Computed values

We ran rev-vdW-DF2 on the reaction Hf(CH3O)(MeCp)2(NH3)* → Hf(CH3O)(MeCp)2* + NH3* on Hf/N-terminated HfN(100) and found that its Hf-N distance in the transition state (breaking bond) is 2.94 Å, its magnitude of the transition state's imaginary frequency (rigid slab) is 159 cm-1, its net Bader charge on the adsorbate in the transition state is -0.49 e and its zero-point correction to the forward barrier is 0.05 eV.